Calculated properties

Q: What does r²SCAN shifted to the HSE06 gap give for Sr$_9$H$_{14}$O$_2$ in P$\bar{3}$?
A: The direct absorption edge (α = 1 μm⁻¹) is 3.94 eV, the calculated excess of the optical onset over the energy gap is 0.15 eV, the direct absorption edge (α = 10 μm⁻¹) is 4.47 eV, the direct absorption coefficient at 589 nm is 0.00 per μm and the ideal PCE at 0.5 μm absorber thickness (direct transitions only) is 0.1 %.